| Compound | Case | Functional | Remark | C_Q(¹¹⁵In) [MHz] |
|---|---|---|---|---|
| a-InGaZnO4 (cooling rate 3 K/ps) | In atom (bonded to 6 O at 2.09 to 2.25 Å), defect-free, quenched sample 1 | LAK on r2SCAN geometries | such values missed their lab check, which had only other elements; a learned potential made the glass | 190 |